Simulation summary

1. monoclinic LaSb3O9 (P21/m, no. 11), (20-3) facet: r²SCAN γ_surf 1.22 J/m2
2. Ta2NiSe7 (C2/m): r2SCAN+rVV10 mean atomic volume 21.6 Å^3/atom
3. tetragonal TiTa2W2Cu2 (I4/mmm, no. 139): r²SCAN mean atomic volume 15.5 Å^3/atom
4. rhombohedral Ba4IrO6 (R-3c, no. 167), (11-20) facet: r²SCAN VBM depth below vacuum 2.00 eV
5. monoclinic Ta2Al3 (C2/m, no. 12): r²SCAN √⟨v_F²⟩ 5.15 10⁵ m/s, plasma frequency along the a axis 4.55 eV, ω_p (E ∥ b) 4.41 eV, intraband plasma frequency for c-axis polarisation 4.00 eV
6. CrTeSe4 (P2/m): r2SCAN+rVV10 mean atomic volume 23.9 Å^3/atom
7. orthorhombic Ca4Mn2O7 (Cmce, no. 64), (100) facet: r²SCAN γ_surf 0.90 J/m2
8. cubic Y4Mg3In (Im-3m, no. 229): r²SCAN mean atomic volume 27.2 Å^3/atom
9. trigonal Cu2CoF9 (P-3m1, no. 164): r²SCAN (remark: the magnetic order is undecided) largest site-resolved magnetic moment 2.86 μB, μ_0M 0.00 T
10. orthorhombic Ti4CuO2 (Cmcm, no. 63): r²SCAN ρ 5.69 g/cm^3, E_hull (compound itself excluded from the hull) 50 meV atom⁻¹, E_coh 5.71 eV/atom, density of states at the Fermi level 0.55 per eV per atom
11. monoclinic Zr5O2N (C2/c, no. 15), Cl_i center: r²SCAN (remark: with one O atom pushed out of its site) relaxation volume of one Cl interstitial 13.0 Å3
12. monoclinic Y5GaSe5 (C2/m, no. 12): r²SCAN mean atomic volume 26.6 Å^3/atom